Crystal	System	Method	Result
the transition state of the gas-phase insertion SiCl(CH3)3 + GeH2 → CH3GeH2SiCl(CH3)CH3	singlet path	ωB97X-D3(BJ)	breaking Si–C bond length 2.15 Å; bond order (Mayer) of the Si–C bond undergoing cleavage 0.63; interatomic distance R(Si-Ge) of the incipient bond 2.42 Å; MBO(Si···Ge) for the bond being formed 0.73; interatomic distance R(Ge-C) of the incipient bond 2.30 Å; MBO(Ge···C) for the bond being formed 0.51
intermediate in the aqueous cleavage of the Si-C bond of Si(OH)3-C6H5 (a cluster model of a low-k film, as made or after a plasma) by HF2⁻	3 further explicit waters, etchant at 1 mol/L, associative path; at this point: adduct	B3LYP-D4/C-PCM	internuclear distance of the scissile Si–C bond to the leaving group 1.876 Å; new Si–F bond length 1.754 Å; angle between the newly formed bond and the leaving-group bond 92 deg
the intermediate in the aqueous cleavage of the Si-C bond of Si(CH3)(OH)2-CH3 (a cluster model of a low-k organosilicate) by HF	3 further explicit waters, etchant at 1 mol/L, dissociative path; at this point: with the bond broken and nothing in its place	B3LYP-D4/C-PCM	internuclear distance of the scissile Si–C bond to the leaving group 3.222 Å
intermediate of the gas-phase reaction RuCp2 + Si(OCH3)(OSiH3)3 → Ru(CH3O)Cp + Si(OSiH3)3(cyclo[CHCHCHCHCH])	singlet, with both the old and the new bonds; second reactant: a molecular model of a methoxy group; surface modeled: silica	ωB97X-D3(BJ)	Si–C distance (bond formed in the reaction) 1.89 Å; Mayer bond index of the Si-C bond that the reaction creates 0.96
second transition state for breaking the Si-C bond between Si(OH)<sub>3</sub> and CH<sub>3</sub> by HF<sub>2</sub>⁻ ion in water, in a cluster model of a low-k organosilicate	2 further explicit waters, etchant at 1 mol/L, associative path; at this point: Si-C breaks and H transfer	B3LYP-D4/C-PCM	internuclear distance of the scissile Si–C bond to the leaving group 2.245 Å; modulus of the imaginary frequency ω<sub>i</sub> 1075 cm⁻¹
transition state of the gas-phase ligand exchange Pt(CH2CHCH2)2 + SiH3N(CH3)2 → Pt(CH2CHCH2)(N(CH3)2) + SiH3CH2CHCH2	singlet channel, step 1 out of 2	ωB97X-D3(BJ)	Si–C distance (bond formed in the reaction) 2.05 Å; Mayer bond index of the Si-C bond that the reaction creates 0.77
intermediate in the aqueous cleavage of the Si-C bond of SiF3-CF3 (a cluster model of a low-k film, as made or after a plasma) by HF	3 further explicit waters, etchant at 1 mol/L, associative path; at this point: adduct	B3LYP-D4/C-PCM	internuclear distance of the scissile Si–C bond to the leaving group 1.970 Å